hybrid DFT (HSE06) run on Ba2Cu2UTe5 in C2/m, monoclinic finished: calculated smallest direct band-gap energy E_g,dir = 1.17 eV
DFT (r2SCAN) run on MgNbO3F in C2/m, monoclinic finished: calculated smallest direct band-gap energy E_g,dir = 4.93 eV
hybrid DFT (HSE06) run on LiTi2(AsO4)3 in R-3c, rhombohedral finished: calculated smallest direct band-gap energy E_g,dir = 4.28 eV, bandgap calculated with spin–orbit coupling (SOC) = 4.28 eV
hybrid DFT (HSE06) run on MgTi4O8 in F-43m finished: calculated smallest direct band-gap energy E_g,dir = 1.40 eV
hybrid DFT (HSE06) run on CsGd2Ag3Se5 in Cmcm, orthorhombic finished: calculated smallest direct band-gap energy E_g,dir = 2.11 eV
hybrid DFT (HSE06) run on CrRuF6 in R-3, rhombohedral finished: calculated smallest direct band-gap energy E_g,dir = 2.77 eV
DFT (r2SCAN) run on NaLuZn2F8 in I422, tetragonal finished: calculated smallest direct band-gap energy E_g,dir = 5.47 eV
hybrid DFT (HSE06) run on Na2TiSnCl8 in P2/m, monoclinic finished: calculated smallest direct band-gap energy E_g,dir = 0.93 eV, bandgap calculated with spin–orbit coupling (SOC) = 0.91 eV, calculated SOC-corrected minimum direct gap = 0.92 eV
GW (G₀W₀@r²SCAN) run on Ga4SiO8 in C2/m, monoclinic finished: calculated smallest direct band-gap energy E_g,dir = 5.55 eV, quasiparticle renormalization factor Z at the VBM = 0.79, renormalisation factor Z at the conduction-band minimum = 0.85, bandgap calculated with spin–orbit coupling (SOC) = 5.54 eV, calculated SOC-corrected minimum direct gap = 5.55 eV
hybrid DFT (HSE06) run on AcUN3 in Pm-3m finished: calculated smallest direct band-gap energy E_g,dir = 2.11 eV, bandgap calculated with spin–orbit coupling (SOC) = 1.38 eV, calculated SOC-corrected minimum direct gap = 1.90 eV
hybrid DFT (HSE06) run on Ac(CN2)F in P21/m finished: calculated smallest direct band-gap energy E_g,dir = 4.93 eV, bandgap calculated with spin–orbit coupling (SOC) = 4.66 eV, calculated SOC-corrected minimum direct gap = 4.93 eV
hybrid DFT (HSE06) run on tetragonal K2SnCl6 in P4/mnc, tetragonal finished: calculated smallest direct band-gap energy E_g,dir = 4.02 eV, bandgap calculated with spin–orbit coupling (SOC) = 4.00 eV, calculated SOC-corrected minimum direct gap = 4.00 eV